DFT results

When a bilayer of SnSSe (S-Sn-Se from the bottom) on SnSe2 in AbC CaB stacking (sites lettered from the bottom, anions in capitals, strained to a common lattice) is calculated with HSE06-D3(BJ) on r2SCAN+rVV10 geometries (remark: not checked against measurements; sensitive to the layer spacing, which this method didn't relax), the ΔE relative to AbC AbC stacking is 134.67 meV per unit cell.

We ran r2SCAN+rVV10 on a ZrSSe/PtSe2 van der Waals bilayer midway between AbC AbC and AbC BcA stacking, upper ZrSSe layer with Se facing PtSe2, S facing vacuum and Zr in between (sites lettered from the bottom, anions in capitals, strained to a common lattice) (remark: not checked against measurements) and found that its ΔE relative to AbC AbC stacking is 28.74 meV per unit cell, its distance from the top atomic plane of the lower layer to the bottom atomic plane of the upper layer is 3.216 Å and its electrostatic potential difference (vacuum above minus vacuum below) is 14.0 mV.

We ran r2SCAN+rVV10 on a bilayer of SnSSe (Se-Sn-S from the bottom) on SnSSe (S-Sn-Se from the bottom) with its upper layer shifted 5/12 of the cell's long diagonal from AbC CaB stacking (sites lettered from the bottom, anions in capitals, AbC AbC is at 1/3) (remark: not checked against measurements) and found that its ΔE relative to AbC AbC stacking is 9.96 meV per unit cell and its distance from the top atomic plane of the lower layer to the bottom atomic plane of the upper layer is 3.256 Å.

We ran HSE06-D3(BJ) on r2SCAN+rVV10 geometries on a bilayer of PtSSe (S-Pt-Se from the bottom) on PtSe2 in AbC BcA stacking (sites lettered from the bottom, anions in capitals, strained to a common lattice) (remark: not checked against measurements; sensitive to the layer spacing, which this method didn't relax) and found that its ΔE relative to AbC AbC stacking is 89.03 meV per unit cell.

We ran LDA on a bilayer of BiTeBr (Br-Bi-Te from the bottom) on BiTeBr (Te-Bi-Br from the bottom) in AbC BcA stacking (sites lettered from the bottom, anions in capitals) (remark: not checked against measurements) and found that its ΔE relative to AbC AbC stacking is 2.85 meV per unit cell, its distance from the top atomic plane of the lower layer to the bottom atomic plane of the upper layer is 2.789 Å, its interlayer C-mode frequency (rigid-layer approximation) is 12.6 1/cm and its layer-breathing mode (LBM) frequency for rigid layers is 23.6 1/cm.

We ran r2SCAN+rVV10 on a ZrSSe/HfSe2 stack with the upper layer slid 5/12 of the long diagonal away from AbC CaB stacking, ZrSSe uppermost in Se-Zr-S order from the bottom (sites lettered from the bottom, anions in capitals, strained to a common lattice, AbC AbC is at 1/3) (remark: not checked against measurements) and found that its ΔE relative to AbC AbC stacking is 12.67 meV per unit cell, its distance from the top atomic plane of the lower layer to the bottom atomic plane of the upper layer is 3.175 Å and its electrostatic potential difference (vacuum above minus vacuum below) is 37.7 mV.

We ran optB86b-vdW on a bilayer of BiTeCl (Cl-Bi-Te from the bottom) on BiTeCl (Te-Bi-Cl from the bottom) in AbC BcA stacking (sites lettered from the bottom, anions in capitals) (remark: not checked against measurements; sensitive to the choice of valence shells) and found that its ΔE relative to AbC AbC stacking is -5.41 meV per unit cell and its distance from the top atomic plane of the lower layer to the bottom atomic plane of the upper layer is 2.678 Å.

We ran r2SCAN+rVV10 on a SnSSe/ZrSe2 stack with the upper layer slid 5/12 of the long diagonal away from AbC CaB stacking, SnSSe uppermost in S-Sn-Se order from the bottom (sites lettered from the bottom, anions in capitals, strained to a common lattice, AbC AbC is at 1/3) (remark: not checked against measurements) and found that its ΔE relative to AbC AbC stacking is 12.69 meV per unit cell, its distance from the top atomic plane of the lower layer to the bottom atomic plane of the upper layer is 3.089 Å and its electrostatic potential difference (vacuum above minus vacuum below) is 259.7 mV.

We ran rev-vdW-DF2 on a parallel bilayer of CdI2-type ZnCl2 in AbC CaB stacking (sites lettered from the bottom, anions in capitals) (remark: not checked against measurements) and found that its ΔE relative to AbC AbC stacking is 46.00 meV per unit cell and its distance from the top atomic plane of the lower layer to the bottom atomic plane of the upper layer is 3.590 Å.